{"compound": "Ni2 O14 Re2 Sb1 V1", "space_group": "P3", "method": "r2SCAN+U+rVV10", "bulk modulus [GPa]": 62}